compound	symmetry	functional	result
CdGa$_2$I$_6$ (cadmium gallium iodide)	R3, No. 146	r²SCAN+rVV10	electron band mass 0.49 m₀
intermetallic La$_5$MgAl$_4$	P4/mmm, No. 123	r²SCAN	cell volume per atom 29 Å³/atom